formula	symmetry	functional	result	measured
Hf(SO4)2	Pnma	HSE06 hybrid DFT	electronic permittivity 3.00; refractive index 1.73; birefringence 0.034; reflectance below the gap 0.072; electronic polarisability 12.2 Å³ per formula unit	-
beta-MnO2	P42/mnm	HSE06 hybrid DFT	electronic permittivity 8.50; refractive index 2.92; birefringence 0.203; reflectance below the gap 0.239; electronic polarisability 4.73 Å³ per formula unit	refractive index 2.4 (pyrolusite, at 589 nm)
rhombohedral MoTeSe	R3m, no. 160	r2SCAN and r2SCAN+rVV10	electronic permittivity 14.6; ionic permittivity 0.83; refractive index 3.82; birefringence 1.442; reflectance below the gap 0.343; electronic polarisability 13.5 Å³ per formula unit	-
cubic Cs2PoBr6	Fm-3m, no. 225	r2SCAN and r2SCAN+rVV10	electronic permittivity 3.78; ionic permittivity 3.08; refractive index 1.94; birefringence 0.000; reflectance below the gap 0.103; electronic polarisability 37.7 Å³ per formula unit	-
FeVO4-IV	-	HSE06 hybrid DFT	electronic permittivity 7.09; refractive index 2.66; birefringence 0.365; reflectance below the gap 0.206; electronic polarisability 9.52 Å³ per formula unit	-
Sr2InTaO6	C2/m	r2SCAN meta-GGA	electronic permittivity 4.11; ionic permittivity 20.3; refractive index 2.03; birefringence 0.017; reflectance below the gap 0.115; electronic polarisability 16.3 Å³ per formula unit	-
monoclinic MnPdAsO6	C2/c, no. 15	r2SCAN+U and HSE06	electronic permittivity 6.45; ionic permittivity 7.94; refractive index 2.54; birefringence 0.342; reflectance below the gap 0.189; electronic polarisability 14.0 Å³ per formula unit	-
orthorhombic Sr3MgGeN4	Pnna, no. 52	HSE06 hybrid DFT	electronic permittivity 5.00; refractive index 2.24; birefringence 0.039; reflectance below the gap 0.146; electronic polarisability 20.1 Å³ per formula unit	-
monoclinic Sr2Fe(BO3)2	C2/m, no. 12	HSE06 hybrid DFT	electronic permittivity 3.13; refractive index 1.77; birefringence 0.089; reflectance below the gap 0.077; electronic polarisability 12.7 Å³ per formula unit	-
hexagonal W3Se2S4	P-6m2, no. 187	r2SCAN and r2SCAN+rVV10	electronic permittivity 10.6; ionic permittivity 0.06; refractive index 3.25; birefringence 1.403; reflectance below the gap 0.281; electronic polarisability 31.9 Å³ per formula unit	-
tetragonal beta-Bi2O3	-	r2SCAN meta-GGA	electronic permittivity 5.71; ionic permittivity 28.4; refractive index 2.39; birefringence 0.027; reflectance below the gap 0.168; electronic polarisability 12.7 Å³ per formula unit	Bi2O3 (α (bismite), P21/c): refractive index 2.42 (at 589 nm)
LiInSiO4 olivine	-	r2SCAN meta-GGA	electronic permittivity 3.13; ionic permittivity 6.08; refractive index 1.77; birefringence 0.034; reflectance below the gap 0.077; electronic polarisability 7.65 Å³ per formula unit	-